[r2SCAN+rVV10//rev-vdW-DF2] CH3N(CH)CH2CH2N(CH3)CH3(ads) → CH3N(CH3)CH2CH2NCH3(ads) + CH(ads) on Ni2Al3(10-11) with Al termination (remark: not checked against measurements): energy of reaction with all species adsorbed separately = -1.99 eV
[G0W0@ωB97X-D3(BJ)//ωB97X-D3(BJ)] gaseous Co(SiCl3)(CO)4, name: tetracarbonyl(trichlorosilyl)cobalt (remark: not checked against measurements): IE of occupied level 7, numbered from the top with degenerate levels merged = 13.3 eV, IE of occupied level 8, numbered from the top with degenerate levels merged = 14.3 eV, IE of occupied level 9, numbered from the top with degenerate levels merged = 15.6 eV, IE of occupied level 10, numbered from the top with degenerate levels merged = 15.8 eV, IE of occupied level 11, numbered from the top with degenerate levels merged = 16.3 eV, IE of occupied level 12, numbered from the top with degenerate levels merged = 16.3 eV
[r2SCAN on HSE06 geometries] wurtzite ZnO [P63mc, no. 186], Mo_Zn, charge +2, spin 1, about C3v symmetry, nucleus: Zn with 4 O at 1.96 to 2.03 Å, 3.45 Å from the atom with the most spin, mean of 3 alike: CQ(⁶⁷Zn) = 7.53 MHz, net unpaired spin inside the atomic Voronoi polyhedron = 0.006 electrons
[r2SCAN ΔSCF] a-InGaZnO (In:Ga:Zn = 2:1:2), O atom (of a hydroxyl; neighbours Zn at 1.97 Å (which has 4 O), In at 2.10 Å (5 O); H at 0.974 Å; 0.97 Å from the defect) at an O vacancy holding two H (charge +2; as one H on metal and a hydroxyl; the missing O was bonded to 3 In and 1 Zn; nearest metals Zn at 1.9 Å, In at 2.1 Å, In at 2.2 Å, Ga at 3.7 Å and In at 3.8 Å) (remark: a learned potential made the glass; without the cell's charged background, about 0.2 eV higher per unit of positive charge): EB(O 1s) − ⟨EB(O 1s, defect-free film)⟩ = 1.86 eV
[PBEsol on rescaled r2SCAN geometries] Ni2Si [Pnma, no. 62], unsupported 0.74-nm-thick nanosheet with (010) faces, made, 4-layer slab: N(EF) = 0.714 states/(eV atom)
[r2SCAN with a full core hole] a-GaZnO (Ga:Zn = 1:2), O atom (of a hydroxyl; neighbours Ga at 1.90 Å (which has 4 O), Ga at 2.24 Å (5 O), Zn at 2.28 Å (4 O); H at 0.979 Å; 0.98 Å from the defect) at interstitial H (charge +1; as a hydroxyl; nearest metals Ga at 2.4 Å, Zn at 2.5 Å, Zn at 2.5 Å, Zn at 2.7 Å and Zn at 2.7 Å), 1 eV line broadening, absolute energy scale set by the measured peak of ZnO (remark: not checked against measurements; a learned potential made the glass; includes a lasting rearrangement of the glass): maximum cross section σ_max of the sole O K-edge absorption peak = 1.62 Mb
[RPBE on rescaled rev-vdW-DF2 geometries] single Ta_Co defect in the first atomic layer of CoSi2(110) (Co/Si termination) (remark: the same calculation in rev-vdW-DF2 missed its lab check on pure metals): substitution energy of Ta for Co relative to solid Ta and ferromagnetic bulk Co = 1.37 eV
[HSE06 on r2SCAN geometries] cubic ZnS (F-43m) containing 1.6×10²¹ cm⁻³ substitutional Br on S sites (6.25% site fraction), periodically doped with neutral impurities, r2SCAN cell parameters from before doping, excluding SOC (remark: not checked against measurements): electron–dopant scattering potential (rms matrix element × cell volume) for states 1.17 Å⁻¹ apart and 1.21 eV from the band edge = 16 eV Å³
[transition-state theory with Eckart tunneling on r2SCAN-D4//ωB97X-D3(BJ)] protonolysis reaction WO(OH)3F(g) + H2O(g) → WO(OH)4(g) + HF(g) (remark: the same calculation in ωB97M-V missed its lab check on rates): decadic logarithm of the reaction rate constant in cm³ per molecule per second at 100 °C in the high-pressure limit = -16.4, decadic logarithm of the reaction rate constant in cm³ per molecule per second at 200 °C in the high-pressure limit = -15.1, decadic logarithm of the reaction rate constant in cm³ per molecule per second at 300 °C in the high-pressure limit = -14.7, decadic logarithm of the reaction rate constant in cm³ per molecule per second at 400 °C in the high-pressure limit = -14.5
[r2SCAN+rVV10] bare (0001)-oriented cobalt surface, Cl atom (bonded to Zr, and to Co of the surface; one of 2 alike) of intact adsorbed ZrCl4, coverage = 1.19/nm2: d(Cl–Zr) = 2.49 Å, distance from adsorbate Cl to the bonded surface Co atom = 2.49 Å, Δz above the uppermost heavy atom of the adsorbate-free surface = 2.6 Å
[HSE] wurtzite AlN, Hg_Al, charge +1, spin 1, about Cs symmetry, nucleus: Al with 4 N at 1.87 to 1.89 Å, 1.89 Å from the atom with the most spin, mean of 2 alike (remark: the sign means little, as η is near 1): ²⁷Al CQ = 3.71 MHz, nuclear quadrupole coupling asymmetry η = 0.92
[r2SCAN+rVV10] α-cristobalite SiO2(101) at a hydroxyl coverage of 4.9 nm⁻² (one OH per silanol Si), reaction O-Al(iBu)2* → O-AlH(iBu)* + Me2C=CH2 (β-hydride elimination; following O-H* + Al(iBu)3 → O-Al(iBu)2* + isobutane; the grafted Al is bonded to one O and one OH of the surface), 1.63 nm² supercell: vacuum-aligned highest occupied eigenvalue of the slab in the final state without any gas-phase product = -6.86 eV, slab ε_LUMO referenced to the vacuum level (after the step, any evolved gas removed) = -1.57 eV, outward dipole of the supercell after the reaction and removal of any gaseous by-product, minus that of the pre-reaction surface = 0.19 e Å